Calculations on a neutral Vac_P center (site 4 of 6) in Al2InP3 [P3m1, trigonal] (48-atom cell) with r²SCAN (remark: doubtful: the moment doesn't fit the electron count, so bands are partly filled on this k-mesh) yield a net μ_spin per cell of 0.556 μ_B and a max. atomic spin moment m_s of 0.052 μ_B.
With r²SCAN, we obtain for a neutral Se vacancy in NpOSe [P4/nmm] (24-atom cell) a net μ_spin per cell of 26 μ_B and a max. atomic spin moment m_s of 3.435 μ_B.
With r2SCAN+rVV10, we obtain for a Na_Ba center (9-fold site) in Zr3Ba4O10 [I4/mmm, tetragonal] (1 in 8) a net μ_spin per cell of 0.975 μ_B and a max. atomic spin moment m_s of 0.106 μ_B.
With LDA, we obtain for a Cu_Mg center in ZnMgS2 [P-4m2, tetragonal] (1 in 8) a net μ_spin per cell of 1 μ_B and a max. atomic spin moment m_s of 0.327 μ_B.
Calculations on a W_Sn center in stannite CZTSe (1 in 4) with r²SCAN (remark: doubtful: the moment doesn't fit the electron count, so bands are partly filled on this k-mesh) yield a net μ_spin per cell of 1.9 μ_B and a max. atomic spin moment m_s of 1.229 μ_B.
Calculations on an In_Si center in wurtz-kesterite FeAg2SiS4 (1 in 4) with LDA yield a net μ_spin per cell of 17 μ_B and a max. atomic spin moment m_s of 3.294 μ_B.
Calculations on a Mn_Rh center in Co7Rh [Fm-3m, cubic] (1 in 4) with r²SCAN (remark: doubtful: two programs disagree under PBEsol) yield a net μ_spin per cell of 59.12 μ_B and a max. atomic spin moment m_s of 3.469 μ_B.
Calculations on H substituting for O (site 1 of 3) in Sr2Zr3O8 [C2/m] (1 in 16) with PBEsol yield a net μ_spin per cell of 0.959 μ_B and a max. atomic spin moment m_s of 0.138 μ_B.
Calculations on a Li_Cd center in alpha-cadmium diphosphide (1 in 8) with DD-PBE0 (remark: doubtful) yield a net μ_spin per cell of 0.000 μ_B and a max. atomic spin moment m_s of 0.000 μ_B.
Calculations on a Ta_Al center in manganese aluminum [Pm-3m, cubic] (1 in 16) with r²SCAN (remark: doubtful) yield a net μ_spin per cell of 50.59 μ_B.
With r2SCAN+rVV10, we obtain for a neutral Zn_S center in Zn3Be2SSe4 [I-4m2, tetragonal] (50-atom cell) a net μ_spin per cell of 2 μ_B and a max. atomic spin moment m_s of 0.213 μ_B.
Calculations on Cr substituting for Sn in 4H-SnS2 [P63mc] (1 in 8) with r2SCAN+rVV10 (remark: doubtful: the moment doesn't fit the electron count, so bands are partly filled on this k-mesh) yield a net μ_spin per cell of 2.435 μ_B and a max. atomic spin moment m_s of 2.778 μ_B.